Computed values

Calculations on Ru migration by the interstitial mechanism in Si2N2O (Cmc21) (path: the lowest for long-range travel along one line, charge +1) with DFT-PBEsol (remark: a rival form or path lies close; not checked against measurements) yield a migration volume (positive if pressure raises the barrier) of 7.3 Å3.

With rev-vdW-DF2, we obtain for SiClF3(a) → SiF3(a) + Cl(a) on the Si-terminated (111) face of CoSi2 (remark: this method missed its lab check) an activation energy from the adsorbed reactant of 0.96 eV and a saddle-point energy with respect to the gaseous reactant of 0.70 eV.